## diamond cubic silicon, substitutional Be impurity (Be_Si), charge -1, C3v but nearly Td symmetry
HSE06 at r²SCAN's lattice results
mean Be–Si distance over 3 neighbors of the defect Be atom in a 64-site cell: 2.211 Å